When the H–Fe complex (H$_{\mathrm{i}}$–Fe$_{\mathrm{Ga}}$) in β-Ga$_{2}$O$_{3}$ (C2/m, no. 12) (on the Ga site with 6 O neighbours at a mean 2.00 Å, net spin 5 μB at charge +1 and 4 μB at charge 0, in a metastable form at charge +1) is calculated with r²SCAN, the ΔQ in the one-dimensional configuration coordinate diagram (+1/0) is 1.78 amu^½ Å and the largest atom displacement on changing charge state, +1/0 is 0.43 Å. We ran r²SCAN+rVV10 on the etch step F2(g) → F (on the site's neighbour Si) + F (on the site's neighbour Si), with the surface's Si-Si and As-Si parted (the first reaction of F2 near the Si-Si back bond of (*Si)2(*SiH)SiH; doped with As; As in place of a subsurface Si, two bonds from the site) on silicon (100) surface in the 2×1 reconstruction with one hydrogen atom at each end of every dimer (1.18 nm² cell) (remark: for very heavy doping, and the dopant's effect is uncertain by about 0.1 eV) and found that its change in surface-normal dipole per cell with products adsorbed vs. the pre-reaction surface (outward positive) is -0.32 e Å. We ran LC-ωPBE-D3(BJ)/SMD//B3LYP-D4 with no outer waters on ligand exchange between [WO$_{3}$(C$_{2}$H$_{4}$NO$_{2}$)(OH)]²⁻ and C$_{2}$H$_{5}$NO$_{2}$ in water (yielding [WO$_{3}$(C$_{2}$H$_{4}$NO$_{2}$)$_{2}$]²⁻ + H$_{2}$O) (ligand, in any protonation state: glycinate) (remark: not checked against measurements, and ωB97M-V/SMD's mean absolute error on binding constants is 9.3 log units) and found that its base-10 logarithm of the equilibrium constant at 25 °C is 3.5. We ran harmonic transition-state theory on RPBE//rev-vdW-DF2 on the elementary step IrCl3* + Si* ⟶ IrCl2* + SiCl* on Si-precovered Ir(111) at 7.8 Si per nm² (lateral cell area: 1.03 nm²) (remark: the surface itself rearranges; a pose with a barely broken bond is lower; an adsorbed state may be short-lived; it may split as it lands; only an estimate, as no saddle converged; may be too fast, as any rise to the separated fragments isn't counted) and found that its lg(k$_{f}$/s⁻¹) at 200 °C, site-normalised, unit coverages is 12.8, its lg(k$_{f}$/s⁻¹) at 300 °C, site-normalised, unit coverages is 12.7 and its lg(k$_{f}$/s⁻¹) at 400 °C, site-normalised, unit coverages is 12.7. We ran r²SCAN on HSE06 geometries on Al on Ti's site next to interstitial H in tetragonal SrTiO3 (I4/mcm) (charge +1, spin 1/2, about C1 symmetry, nucleus: O with 1 H at 1.82 Å, 1 Al at 1.89 Å, 1 Ti at 2.22 Å and 3 Sr at 2.71 to 2.86 Å, 2.37 Å from the atom with the most spin) (remark: some of the distortion may be the host's own; in a test radical the isotropic part was over 25% off the all-electron value) and found that its ¹⁷O hyperfine coupling (A$_{xx}$ + A$_{yy}$ + A$_{zz}$)/3 is -59.9 MHz and its A$_{dip}$(¹⁷O) (A∥ = A$_{iso}$ + 2A_dip) is -61.1 MHz. When the Mo interstitial in c-BN (neutral) is calculated with HSE06 (partly with r²SCAN force constants) + T-matrix and Boltzmann transport (remark: the same calculation in r2SCAN missed its lab check; rough, as it's largely extrapolated to long waves; from a small supercell, whose images affect the defect strongly), the lattice thermal conductivity κ$_{L}$ (300 K, 1e21 defects/cm³) is 45.7 W m-1 K-1. When the decomposition of Al(CH$_{3}$)$_{2}$Cl* to Al(CH$_{3}$)$_{2}$* + Cl* on the Al/Rh termination of RhAl(110) in the presence of preadsorbed aluminum (15.8 atoms/nm²) (1.01 nm² cell) is calculated with rev-vdW-DF2 (remark: the surface itself rearranges), the Al-Cl bond length in the transition state (breaking bond) is 3.19 Å, the magnitude of the TS imaginary frequency with the slab atoms held fixed is 54 1/cm, the net Bader charge of the adsorbate at the transition state is -0.59 e and the ΔZPE‡ (forward) is -0.02 eV. When an ordered monolayer of the carboxylic acid C7HF5O2 (R-COOH → RCOO* + ½ H2, R = pentafluorophenyl) on bare Rh(111) surface is calculated with BEEF-vdW on rev-vdW-DF2 geometries (remark: not checked against measurements; a small difference, which magnifies errors), the energy change per molecule added on taking the packing density from 2.68 to 3.22 per nm² (negative if energy is released) is -1.3 eV and the energy change per molecule added on taking the packing density from 3.22 to 4.02 per nm² (negative if energy is released) is -1.9 eV. When an O vacancy (charge 0; 2.8 Å into the amorphous HfSiO4 from the interface; nearest its centre are O at 1.2 Å, Hf at 2.0 Å and O at 2.7 Å) in a stack of HfSiO$_{4}$/Si(001) is calculated with PBEsol on HSE06 geometries (remark: atoms' shifts narrowly missed their lab check; one small model of the interface; includes a wider rearrangement of the stack; atoms move off their sites), the initial-state O 1s BE shift due to the defect for the atom with the lower of 2 distinct values 3.6 Å from its center is -0.50 eV, the initial-state O 1s core-level shift (CLS) in binding energy due to the defect for a single atom at 3.6 Å from its centre (higher in value of 2 inequivalent sites there) is -0.33 eV, the defect-induced initial-state Si 2p core-level shift for one atom 3.6 Å from the defect center is 0.05 eV, the initial-state O 1s BE shift due to the defect for the atom with the lower of 2 distinct values 3.8 Å from its center is -0.89 eV, the initial-state O 1s core-level shift (CLS) in binding energy due to the defect for a single atom at 3.8 Å from its centre (higher in value of 2 inequivalent sites there) is 0.46 eV and the defect-induced initial-state Hf 4f core-level shift for one atom 4.2 Å from the defect center is 0.22 eV. We ran r²SCAN+rVV10//rev-vdW-DF2 on the reaction NiF2* → NiF* + F* on Ni/Si-terminated NiSi(010) (axes b < a < c) (remark: this method puts whole depositions too far uphill) and found that its reaction energy at infinite separation of the adsorbed species is -1.71 eV. When a surface W atom (bonded to O and 10 W, and to N of the adsorbate; 1.1 Å below the adsorbate-free surface's top heavy atom; one of 2 alike) beside the adsorbed product of the step N2H4 → NHNH2* + H* (N2H4 dissociates at a bond to H) on p(2×1)-O/W(110) (0.5 ML, threefold hollow) (coverage 0.88 per nm²) is calculated with r²SCAN+rVV10 (remark: the product may have lower forms), the W–O bond length is 2.13 Å, the smallest bond length d(W–W) is 2.63 Å, the upper end of the W–W bond-length range is 3.26 Å and the substrate–adsorbate bond distance d(W–N) is 2.28 Å. When the recoil ejection of OH from the surface of initially bare monoclinic HfO2(-111), then modified (added HBr: 0.8 per nm²) (kick along the outward normal to the group OH as a whole, which has 2 O-Hf bonds to the surface and whose O lies 1.11 Å below the highest atom, 1.31 nm² cell at 0 K, one trajectory after a recoil of 7.527 eV) is calculated with r²SCAN molecular dynamics, the OH kinetic energy perpendicular to the surface at 69.89 fs is 0.81 eV. We ran r²SCAN+rVV10//rev-vdW-DF2 on the Hf(NH$_{3}$)Br$_{3}$* fragmentation step giving HfBr$_{3}$* + NH$_{3}$* on a HfN(100) slab with an Hf/N mixed termination (remark: the same calculation in rev-vdW-DF2 missed its lab check) and found that its barrier height from the adsorbed reactant to the transition state is 0.71 eV. When Sc at the Y position in bixbyite Y$_{2}$O$_{3}$ (in its lowest form at each charge) is calculated with HSEsol (remark: the supercell may bias an open shell's anisotropy; not checked against measurements), the lowest principal value of the defect elastic dipole, q = +1, Fermi energy at the valence-band maximum (expansion positive) is -9.9 eV, the intermediate principal double-force moment of the defect (elastic dipole, positive = expansive), charge +1, Fermi level at the top of the valence band is -5.3 eV and the highest principal component of the elastic dipole tensor, P$_{max}$ (charge state +1, Fermi level at the valence band maximum, positive for expansion of the host) is -3.3 eV. When the reaction O-H* + O-AlMe(OiPr)* → (O)2Al(OiPr)* + CH4 (later ligand exchange; following O-H* + AlMe2(OiPr) → O-AlMe(OiPr)* + CH4; the grafted Al is bonded to two O of the surface) on amorphous InGaZnO4 with 6.9 OH per nm² (1.16 nm² cell) is calculated with RPBE//r²SCAN+rVV10 (remark: r2SCAN+rVV10 missed its lab check on barriers; one patch of a glass that a learned potential made; the ligand first passes to the surface, so it's no direct exchange), the E$_{rev}$‡, largest minimum-to-saddle rise is 1.81 eV. We ran scalar-relativistic LDA on an isolated neutral Lu–Pb atom pair (lowest electronic state found, head-on collision, by centre-of-mass energy) (remark: not checked against measurements) and found that its distance of closest approach at 300 eV is 1.018 Å, its distance of closest approach at 1000 eV is 0.776 Å and its distance of closest approach at 3000 eV is 0.586 Å. When P hopping between interstitial positions in TaN (P-62m, no. 189) (at rest P takes a site of N and pushes that atom out) is calculated with RPBE on rescaled r²SCAN geometries (remark: not checked against measurements; the small cell strains the interstitial, raising its energy; the small cell strains the saddle, raising its energy; a lower path may have been missed), the classical migration barrier in the [001] direction (no zero-point correction) is 4.38 eV and the energy barrier for [001] diffusion with zero-point vibrational energy from r2SCAN is 4.35 eV. When a surface N atom (bonded to 2 Si, and to Sn of the adsorbate; 0.1 Å below the adsorbate-free surface's top heavy atom) beside intact adsorbed Sn(NMe2)4 on bare β-Si3N4(0001) (coverage 0.67 per nm²) is calculated with r²SCAN+rVV10 (remark: the surface is metastable, as it has a lower form), the smallest bond length d(N–Si) is 1.72 Å, the longest N–Si bond length is 1.79 Å and the substrate–adsorbate bond distance d(N–Sn) is 2.14 Å. We ran r²SCAN on HSE06 geometries on Co on Mg's site in MgO (Fm-3m) (charge 0, spin 3/2, about D2h symmetry, nucleus: O with 5 Mg at 2.08 to 2.10 Å and 1 Co at 2.13 Å, 2.13 Å from the atom with the most spin, mean of 4 alike) (remark: in a test radical the isotropic part was over 25% off the all-electron value) and found that its ¹⁷O hyperfine coupling (A$_{xx}$ + A$_{yy}$ + A$_{zz}$)/3 is -13.5 MHz and its A$_{dip}$(¹⁷O) (A∥ = A$_{iso}$ + 2A_dip) is -3.09 MHz. We ran DD-r²SCAN on the F–Mg complex (F$_{\mathrm{i}}$–Mg$_{\mathrm{Si}}$) in 4H-SiC (on the hexagonal site of Si, net spin 1 μB at charge -2 and 0 μB at charge -3) (remark: one charge is never the lowest (negative U); the pair isn't bound at some charges) and found that its ΔQ in the one-dimensional configuration coordinate diagram (-2/-3) is 1.37 amu^½ Å and its largest atom displacement on changing charge state, -2/-3 is 0.18 Å. We ran r²SCAN+rVV10 on the reaction Si-O + CH3OH → Si-OCH3 + H-O of one molecule with one Si-O bond in amorphous SiOCN with 11 at.% H (Si$_{40}$O$_{40}$N$_{18}$C$_{10}$H$_{14}$ model) (at one 1.62 Å bond picked as typical, with the attacked Si bonded to 2 O and 2 N, and the leaving O to 2 Si at an angle of 130° to the bond, with the molecule beside it, before it reacts) (remark: the glass is a bond-switching model) and found that its Bader charge on Si at the site of attack is 3.18 e, its Bader effective charge of the departing O atom is -1.63 e, its net atomic charge of the molecule's O from Bader analysis is -1.22 e and its transferred-H Bader charge is 0.62 e. We ran r²SCAN on zinc on the aluminum sublattice at the P-core 30° Shockley partial dislocation in AlP (F-43m, no. 216) (Burgers vector 1/6⟨112⟩, line along ⟨110⟩, glide plane (111), core structure: glide set, with its core atoms paired along the line, one defect per 15.5 Å of line) and found that its nearest-neighbor distance of Zn in bulk, q = -1 is 2.37 Å and its Löwdin atomic charge on Zn in the bulk (q = -1) is 1.29 e. We ran ωB97X-D3(BJ) on the gas-phase silylation Rh(Me-amd)(CO)2 + Si2H6 → Rh(SiH3)(CO)2 + SiH3N(C(CH3)(NCH3))(CH3) (Me-amd: N,N'-dimethylacetamidinate) and found that its r(Rh–Si) for the bond formed in the first product is 2.29 Å, its Mayer bond order (MBO) of the newly formed Rh–Si bond in the first product is 1.06, its Hirshfeld atomic charge of rhodium in product 1 is 0.07 e, its newly formed Si–N bond distance in product 2 is 1.76 Å, its Mayer bond order of the new Si-N bond in the second product is 1.14 and its Hirshfeld charge of the silicon atom in the second product is 0.32 e. We ran r²SCAN on a free-standing (100) nanofilm (thickness 0.73 nm) of PtAl (P2$_{1}$3, no. 198) (6 atomic layers, both faces Al/Pt-terminated and cut 0.92 Å above the next Al/Pt layer, with 4.2 O atoms/nm² adsorbed in an ordered layer on the top face) and found that its density of states at the Fermi energy per conductor atom is 0.349 states/(eV atom). When the reaction RuCp2 → Ru(C5H5)* + C5H5* (dissociative adsorption) on Mo(110) clean surface (1.12 nm² cell) is calculated with r²SCAN+rVV10 (remark: not checked against measurements), the energy of reaction from isolated reactants to product, at the best site identified is -4.48 eV. When the aqueous reaction of water with the GaN model cluster GaF$_{2}$(H$_{2}$O)-NHGa(OH)$_{2}$(H$_{2}$O) that breaks the Ga–N bond (3 further explicit waters, in pure water, hydrolysis) is calculated with ωB97M-V/SMD//B3LYP-D4 (remark: this method missed its lab check; the metal has fewer neighbors than in many solids, so may react far more easily than its film; the metal may hold too few waters; ωB97M-V's barriers on metals are below measured ones; forms with a further bridge, which can be much lower, were left out), the electronic part (gas phase) of the Gibbs activation barrier at 25 °C is 67.2 kJ/mol, the continuum solvation correction ΔΔG_solv to the free-energy barrier at 25 °C is 1.6 kJ/mol, the ZPE contribution to ΔG‡ at 25 °C is -9.9 kJ/mol, the thermal enthalpy correction to ΔG‡ (excluding ZPE) at 25 °C is 1.1 kJ/mol and the entropic component of the activation free energy (−TΔS, 25 °C) is -3.5 kJ/mol. When gaseous GaH(AsH3) (name: (arsine)hydridogallium) is calculated with binary-encounter-Bethe (BEB) theory on Hartree-Fock orbitals with an ωB97M-V threshold (remark: this method missed its lab check), the maximum total electron-impact ionization cross section is 9.51 Å². We ran RPBE ΔSCF on r²SCAN+rVV10 geometries on a surface Ru atom (bonded to 9 Ru, and to C and Zr of the adsorbate; 0.2 Å above the adsorbate-free surface's top heavy atom) beside intact adsorbed ZrCp(NMe2)3 on clean Ru(0001) surface (coverage 0.99 per nm²) (remark: its lab check passed, but had no case like this; partly dissociated, with a bond stretched by over 18%) and found that its E$_{B}$(Ru 3d5/2) (E$_{F}$ = 0, calibrated to one experimental line) is 279.70 eV and its ruthenium 3d5/2 core-electron binding energy shift (ΔCEBE) from the same level in the substrate is -0.29 eV. We ran r²SCAN on a free-standing (112) nanofilm (thickness 0.68 nm) of NbAs (I4$_{1}$md, no. 109) (6 atomic layers, unlike faces with the top one Nb-terminated, with 3.2 F atoms/nm² adsorbed in an ordered layer on the top face) (remark: magnetic here, unlike the bulk, perhaps spuriously; functionals differ widely on its moments) and found that its density of states at the Fermi energy per conductor atom is 0.218 states/(eV atom). When SiCl$_{4}$ adsorbed on Si-terminated PtSi(011) (axes b < a < c) with 17.7 Pt per nm² adsorbed beforehand (1.58 nm² cell) is calculated with RPBE//rev-vdW-DF2 (remark: the same calculation in rev-vdW-DF2 missed its lab check on clean surfaces; it binds differently on the clean surface), the ΔE$_{ads}$ relative to the clean surface (positive = weaker adsorption) is 0.12 eV. We ran r²SCAN on the Y–Mg complex (Y$_{\mathrm{Al}}$–Mg$_{\mathrm{Al}}$) in wurtzite AlN (P6$_{3}$mc, no. 186) (charge -1) and found that its Bader atomic charge at a single Al site (distance to defect centre: 3.7 Å) is 2.39 e, its ⟨q$_{Bader}$⟩ over 2 Al atoms at 4.1 Å from the defect centre is 2.40 e, its Bader atomic charge at a single N site (distance to defect centre: 4.3 Å) is -2.41 e and its ⟨q$_{Bader}$⟩ over 2 Al atoms at 4.3 Å from the defect centre is 2.40 e. When OH⁻ attack on the Si-C bond of Si(OH)-CH$_{2}$ at one corner of cage Si$_{4}$(CH$_{2}$)$_{6}$, the remaining corners capped with H, in water (cluster model of SiC) (3 further explicit waters, etchant at 1 mol/L, associative path) is calculated with LC-ωPBE-D3(BJ)/SMD//B3LYP-D4 (remark: this method missed its lab check; the change with temperature is unreliable), the common logarithm of the transition-state theory (TST) rate per bond per second in 1 molar etchant at 80 °C is -10.0.